Calculated properties

* Fm-3m GeTe(111) on P63/mmc WSe2(0001): r2SCAN+rVV10 with HSE06 band edges VBM of GeTe relative to WSe2 0.780 eV, CBM of GeTe relative to WSe2 -0.354 eV
* LaSeF (10-10) (P63/mmc)/Mg3P2 (100) (Ia-3) interface: r2SCAN+rVV10 with HSE06 band edges VBM of LaSeF relative to Mg3P2 -1.42 eV, CBM of LaSeF relative to Mg3P2 -1.20 eV
* PbSe (100) (Fm-3m)/NiO (100) (Fm-3m) interface: r2SCAN+rVV10 with HSE06 band edges VBM of PbSe relative to NiO 1.16 eV, CBM of PbSe relative to NiO -3.16 eV
* ZnSiN2 (010) (Pna21)/Cu3NbS4 (110) (P-43m) interface: r2SCAN+rVV10 with HSE06 band edges VBM of ZnSiN2 relative to Cu3NbS4 -0.772 eV, CBM of ZnSiN2 relative to Cu3NbS4 1.53 eV
* NaAlF4 (010) (Cmcm)/ScNiBi (110) (F-43m) interface: r2SCAN+rVV10 with HSE06 band edges VBM of NaAlF4 relative to ScNiBi -7.45 eV, CBM of NaAlF4 relative to ScNiBi 1.64 eV
* Fm-3m NaBr(110) on F-43m InP(110), fit 2: r2SCAN+rVV10 with HSE06 band edges VBM of NaBr relative to InP -2.24 eV, CBM of NaBr relative to InP 1.72 eV
* F-43m CdSe(110) on I4/mmm CsAuCl3(100), fit 2: r2SCAN+rVV10 with HSE06 band edges VBM of CdSe relative to CsAuCl3 0.404 eV, CBM of CdSe relative to CsAuCl3 0.955 eV
* I4/mmm SrO2(001) on P21/c La2SiO5(010): r2SCAN+rVV10 with HSE06 band edges VBM of SrO2 relative to La2SiO5 0.544 eV, CBM of SrO2 relative to La2SiO5 -0.993 eV
* Fd-3m La2Hf2O7(110) on I-42m Cu2HgGeS4(110): r2SCAN+rVV10 with HSE06 band edges VBM of La2Hf2O7 relative to Cu2HgGeS4 -1.83 eV, CBM of La2Hf2O7 relative to Cu2HgGeS4 2.99 eV
* MgMoN2 (10-10) (P63/mmc)/InGa3N4 (010) (Cm) [wurtzite (11-20)] interface: r2SCAN+rVV10 with HSE06 band edges VBM of MgMoN2 relative to InGa3N4 1.89 eV, CBM of MgMoN2 relative to InGa3N4 0.985 eV
* P42/mnm GeO2(100) on P-3m1 Tm2O2S(01-11): r2SCAN+rVV10 with HSE06 band edges (remark: 4f levels left out) VBM of GeO2 relative to Tm2O2S -2.60 eV, CBM of GeO2 relative to Tm2O2S -2.98 eV
* BaB2Se6 (001) (Cmce)/CoF2 (100) (P42/mnm) interface: r2SCAN+rVV10 with HSE06 band edges VBM of BaB2Se6 relative to CoF2 1.69 eV, CBM of BaB2Se6 relative to CoF2 -0.691 eV
* CdS (110) (F-43m)/RbF (100) (Fm-3m) interface: r2SCAN+rVV10 with HSE06 band edges VBM of CdS relative to RbF 2.77 eV, CBM of CdS relative to RbF -2.86 eV
* Pn-3m SiC2N4(110) on Fddd Sc2S3(001): r2SCAN+rVV10 with HSE06 band edges VBM of SiC2N4 relative to Sc2S3 -1.29 eV, CBM of SiC2N4 relative to Sc2S3 2.34 eV
* Cc Cu2GeS3(010) on Fm-3m GeTe(110): r2SCAN+rVV10 with HSE06 band edges VBM of Cu2GeS3 relative to GeTe -0.995 eV, CBM of Cu2GeS3 relative to GeTe -0.0467 eV
* PbO (100) (Pbcm)/Ba2MgWO6 (111) (Fm-3m) interface: r2SCAN+rVV10 with HSE06 band edges VBM of PbO relative to Ba2MgWO6 0.456 eV, CBM of PbO relative to Ba2MgWO6 -0.933 eV
* Sr4P2O (001) (I4/mmm)/CdZnTe2 (100) (P-4m2) [zincblende (110)] interface: r2SCAN+rVV10 with HSE06 band edges VBM of Sr4P2O relative to CdZnTe2 0.178 eV, CBM of Sr4P2O relative to CdZnTe2 0.554 eV
* Ba2ZrO4 (001) (I4/mmm)/CuAlO2 (01-12) (R-3m) interface: r2SCAN+rVV10 with HSE06 band edges VBM of Ba2ZrO4 relative to CuAlO2 -1.49 eV, CBM of Ba2ZrO4 relative to CuAlO2 -0.374 eV
* Cu3VS4 (110) (P-43m)/InSb (110) (F-43m) interface: r2SCAN+rVV10 with HSE06 band edges VBM of Cu3VS4 relative to InSb -0.968 eV, CBM of Cu3VS4 relative to InSb 0.817 eV
* ZrGeO4 (001) (I41/a)/SrSe (100) (Fm-3m) interface: r2SCAN+rVV10 with HSE06 band edges VBM of ZrGeO4 relative to SrSe -3.14 eV, CBM of ZrGeO4 relative to SrSe -0.253 eV
* LaP (100) (Fm-3m)/LaCuOS (001) (P4/nmm) interface: r2SCAN+rVV10 with HSE06 band edges VBM of LaP relative to LaCuOS 0.366 eV, CBM of LaP relative to LaCuOS -2.42 eV
* P-421m BaS3(100) on P63/mmc MoSe2(0001): r2SCAN+rVV10 with HSE06 band edges VBM of BaS3 relative to MoSe2 -0.538 eV, CBM of BaS3 relative to MoSe2 0.512 eV
* Rb2HgO2 (001) (I4/mmm)/SrZrO3 (100) (Pm-3m) interface: r2SCAN+rVV10 with HSE06 band edges VBM of Rb2HgO2 relative to SrZrO3 -1.16 eV, CBM of Rb2HgO2 relative to SrZrO3 -2.61 eV
* NiF2 (100) (P42/mnm)/SrTiO3 (110) (Pm-3m) interface: r2SCAN+rVV10 with HSE06 band edges VBM of NiF2 relative to SrTiO3 -0.500 eV, CBM of NiF2 relative to SrTiO3 2.15 eV